compound & symmetry & system & functional & remark & result \\
\hline
reaction Ta(N(CH3)2)5(g) + 2 SiH4(g) → TaSi2(s) + 5 HCN(g) + 9 H2(g) + 5 CH3(g) & - & - & ωB97M-V with measured sublimation enthalpies and rev-vdW-DF2's formation energy of the solid & this method missed its lab check & 298 K reaction enthalpy 15.20 eV \\
amorphous In-Ga-Zn oxide (In:Ga:Zn = 1:2:1) & - & In atom (bonded to 5 O; 3.85 Å from the defect) at an O vacancy holding one H (charge +1; as H on metal; the missing O was bonded to 1 In, 2 Ga and 1 Zn; nearest metals Ga at 1.8 Å, Ga at 2.1 Å, In at 2.2 Å, Zn at 2.4 Å and Zn at 3.6 Å) & HSE06 on r2SCAN geometries & such values missed their lab check, which had only other elements; a learned potential made the glass & ¹¹⁵In nuclear quadrupole coupling constant (C_Q) 255 MHz \\
monoclinic ZrO₂ & P2₁/c & Zr-site Cr (CrZr), M_tot = 1 μ_B at q = +1, M_tot = 2 μ_B at q = 0 & DFT-HSE06 & from an extrapolated curve; such barriers missed their lab check, and real ones can be far lower & classical electron-capture energy barrier from the crossing of the configuration-coordinate curves, initial charge +1 2.34 eV \\
α-cristobalite SiO2(101) with 4.9 single silanols per nm² & - & O atom (in CHCl3MoO2; bonded to C and Mo; accepting an H bond from O; one of 2 alike) of the adsorbed product of the step O-MoCl4* + HCOOH → O-MoCl3(O2CH)* + HCl (earlier: MoCl5 binds at O-H and loses Cl as HCl), coverage 0.61 per nm² & r2SCAN+rVV10 & the product may have lower forms & oxygen–carbon bond length 1.25 angstrom; oxygen–molybdenum bond length 2.22 angstrom; acceptor···H separation in the H bond accepted from O–H 2.30 angstrom; height above the topmost non-hydrogen atom of the adsorbate-free surface 1.2 angstrom \\
CF₂C(O)O* → CFC(O)O* + F* on Ru(0001) & - & - & rev-vdW-DF2 & not checked against measurements & ΔrE for separately adsorbed species -0.20 eV \\
amorphous indium gallium zinc oxide with an atomic ratio of In:Ga:Zn = 4:2:3 & - & O atom (bonded to 1 In and 3 Zn at 1.96 to 2.18 Å), quenched, defect-free, sample ID 6 & r2SCAN with semicore states & such values missed their lab check; a learned potential made the glass & C_Q(¹⁷O) 1.33 MHz \\
4H-SiC & P63mc & O on C's site next to a vacancy of C, 4H polytype, charge +1, spin 1/2, on the hexagonal site of C and the quasi-cubic site of C, about Cs symmetry, nucleus: Si with 3 C at 1.87 to 1.91 Å and 1 Si at 2.62 Å, with the most spin, mean of 2 alike & DD-PBE0 on HSE06 geometries & - & spin density integrated over the atom's Voronoi cell 0.221 electrons \\
hexagonal BN & - & interstitial Mn atom (Mnᵢ), Δμi = 0 for all elements, relative to the elemental phases & DFT-HSE06 & a lower state may be missing; a hybrid suits this metal reservoir poorly; not checked against measurements & formation energy with the Fermi level at midgap 3.06 eV; lowest-formation-energy charge state at midgap 1 e; E_form at the VBM (q = +2) -1.63 eV; E_form at the VBM (q = +1) 0.30 eV; E_form at the VBM (q = 0) 3.89 eV; E_form at the VBM (q = -1) 9.35 eV \\
amorphous InGaZnO4 (cooled at 270 K/ps) & - & O atom (bonded to 2 Ga and 1 Zn; 3.68 Å from the defect) at an O vacancy (charge 0; the missing O was bonded to 1 In and 2 Zn; nearest metals Zn at 1.4 Å, In at 1.7 Å, Zn at 1.8 Å, In at 3.2 Å and Zn at 3.5 Å) & HSE06 on r2SCAN geometries & such values missed their lab check; a learned potential made the glass; the structure isn't a minimum in HSE06 & C_Q(¹⁷O) 4.97 MHz \\
LaF₃(0001) & - & reaction La(DME)* + 3 F* → La vacancy + LaF3(DME)(g) (DME = 1,2-dimethoxyethane) at a top La atom (originally bonded to 9 F), A = 1.33 nm² per surface cell & r2SCAN+rVV10 & not checked against measurements & desorption energy of the etching product 6.02 eV \\
gas-phase reaction WBr3 → WBr2 + Br & - & - & a collision-limit estimate on r2SCAN-D4//PBE0-D3(BJ) & not checked against measurements; a ground state's spin is unsure & maximum possible log10 k∞ at 200 °C, k∞ in s⁻¹ -23.9; maximum possible log10 k∞ at 300 °C, k∞ in s⁻¹ -16.8; maximum possible log10 k∞ at 400 °C, k∞ in s⁻¹ -11.7 \\
clean W(110) surface & - & reaction C5H7O2* + H2 → Hacac + H* at a full inhibitor layer of acetylacetone (enol) (bound by Hacac → C5H7O2* + ½ H2; 2.7 per nm²), slab cell with a surface area of 1.48 nm² & rev-vdW-DF2//r2SCAN+rVV10 & r2SCAN+rVV10 missed its lab check on layers' densities and losses & activation barrier from the adsorbed state 0.57 eV; apparent activation energy relative to the separated reactants 0.52 eV; largest local barrier along the path, from an on-path minimum 1.58 eV; adsorbed-product state energy with respect to the isolated reactants -0.16 eV; overall reaction energy, separated reactants to separated products 2.05 eV; gaseous product desorption energy 2.21 eV \\
OH- and H-passivated Si(100)-2×1 (one of each per dimer, OH lining one side of the row and H the other) & - & C atom (in a molecule with no bond to the surface; bonded to 3 H and N; one of 2 alike) of intact adsorbed SiMe3(NMe2), surface concentration Γ = 0.85 nm⁻² & r2SCAN ΔSCF on r2SCAN+rVV10 geometries & its lab check passed, but had no case like this & carbon 1s ionisation energy referred to the adsorbate-free surface's vacuum level after calibration against a single measured line 290.37 eV \\
TiSi(011) slab & Pnma & outer planes as cut: Ti2/Ti2/Si2/Si2 at depths of 0.0/0.7/1.5/2.1 Å, axes: 6.5 × 3.6 × 5.0 Å & optB88-vdW//rev-vdW-DF2 & not checked against measurements & workfunction 3.94 eV \\
amorphous Si₃N₄ with surface densities of 4.3 NH₂ and 4.3 NH per nm² & - & reaction Ru(tmm)(CO)3 → Ru(tmm)(CO)2* + CO (Ru(tmm)(CO)3 = tricarbonyl(trimethylenemethane)ruthenium) at a full inhibitor layer of benzenethiol (bound by PhSH + NH2* → C6H5S* + NH3; 3.4 per nm²), 1.16 nm² slab cell, gas phase at 10 Pa & transition-state theory on r2SCAN+rVV10 & not checked against measurements; a higher saddle may lie on the way; from a constrained structure, not a true saddle; its edge-sharing tetrahedra may be unusually reactive; one patch of a glass that a learned potential made; the slab has a lower form; with estimated vibrations & kB T² d ln k/dT for the reaction from the adsorbed state at 250 °C 3.07 eV; log10 of the attempt frequency for reaction from the adsorbed state in s⁻¹ at 250 °C 13.5; log10 of the surface reaction rate constant relative to the adsorbed state, k in s⁻¹, T = 250 °C -16.1; lg(k_rev/s⁻¹), T = 250 °C 11.3; log10 of the probability of reaction per gas-surface collision at 250 °C -29.9 \\
reaction Ti(CH3CH(CH3)O)4(NH2)* → Ti(CH3CH(CH3)O)4(NH)* + H* on N/Ti-terminated TiN(100) & - & - & rev-vdW-DF2 & - & N–H distance in the transition state, breaking bond 1.44 angstrom; TS imaginary mode frequency with a frozen slab (absolute value) 1331 cm⁻¹; net Bader charge on the adsorbate in the activated complex -1.01 e; ZPE correction to the forward barrier -0.17 eV \\
the gas-phase reaction Fe(CO)4(thf) → Fe(CO)3(thf) + CO & - & thf: tetrahydrofuran & PBE0-D3(BJ) & this method missed its lab check; a ground state's spin is unsure & enthalpy of bond dissociation at 298 K 105.2 kJ/mol; ΔS(298 K, 1 bar) for the reaction 193 J/(mol K) \\
B on Sn's site in free-standing monolayer 1T-SnS2 & - & - & DFT-HSE06 & not checked against measurements & formation energy when neutral (from α-B and α-Sn) 2.25 eV \\
Ir adatom on free-standing 1H-WSe₂ monolayer with a WSe_3 vacancy cut from the upper face, one W removed with three of its Se neighbours & - & - & HSE06+rVV10 on r2SCAN+rVV10 geometries & the same calculation in r2SCAN+rVV10 missed its lab check & depth of the deepest binding site below the free-atom energy (positive if bound) 7.79 eV; ETS (through-sheet penetration, free atom = 0) -7.56 eV; energy of the lowest-energy site referenced to the adatom on the pristine sheet -5.28 eV; transition-state energy for passing through the sheet, relative to an adatom on the pristine sheet -5.06 eV \\
N in place of one Si atom 5.1 Å below the Si-terminated C49-TiSi2(021) surface & - & axes a < c < b, N relaxes off the site & rev-vdW-DF2 & the real surface would probably be partly covered by its own adatoms & z(N) − z(top atoms of clean surface) -4.29 angstrom; off-center displacement of N 1.82 angstrom; shortest N–Si distance 1.85 angstrom; shortest N–Ti distance 1.95 angstrom; AIM atomic charge q_N -1.90 e; maximal displacement magnitude among host atoms 0.35 angstrom \\
decomposition of adsorbed SiHN(C(CH₃)(NCH₃))(CH₃) to adsorbed SiN(C(CH₃)(NCH₃))(CH₃) and adsorbed H over Cu(111) & - & - & harmonic transition-state theory on r2SCAN+rVV10//rev-vdW-DF2 & the same calculation in rev-vdW-DF2 missed its lab check on barriers & log10 of the forward rate constant in s⁻¹ at 200 °C 9.5; log10 of the forward rate constant in s⁻¹ at 300 °C 10.1; log10 of the forward rate constant in s⁻¹ at 400 °C 10.6; log10 of the backward rate constant in site⁻¹ s⁻¹ at 300 °C and unit coverages 9.3 \\
surface reaction RhCl(CO)₂(ads) + Al(ads) → Rh(CO)₂(ads) + AlCl(ads) on Rh(211) & - & - & rev-vdW-DF2 & this method puts whole depositions too far uphill & ΔrE for separately adsorbed species -0.45 eV \\
Pt(111)/a-ZrO₂/Pt(111) stack & - & IF2 & DFT-r2SCAN & one small model of the interface & number of Pt-O bonds per unit area across the electrode/oxide interface 5.9 per nm²; mean Pt-O bond length across the electrode/oxide interface 2.09 angstrom; number of Pt-Zr bonds per unit area across the electrode/oxide interface 6.9 per nm²; mean Pt-Zr bond length across the electrode/oxide interface 2.94 angstrom \\
rutile SnO2 & P42/mnm & Nb on Sn's site next to Zn on Sn's site, charge -1 & DFT-r2SCAN & such values missed their lab check & initial-state O 1s core-level binding-energy shift relative to the perfect crystal, averaged over 2 atoms 1.4 Å from the defect center -0.22 eV; initial-state O 1s core-level binding-energy shift relative to the perfect crystal, averaged over 2 atoms 2.5 Å from the defect center -0.84 eV; initial-state O 1s core-level binding-energy shift relative to the perfect crystal, averaged over 2 atoms 2.7 Å from the defect center -0.17 eV; initial-state O 1s core-level binding-energy shift relative to the perfect crystal, averaged over 2 atoms 3.4 Å from the defect center -1.12 eV; initial-state O 1s core-level binding-energy shift relative to the perfect crystal, averaged over 2 atoms 3.5 Å from the defect center -0.37 eV \\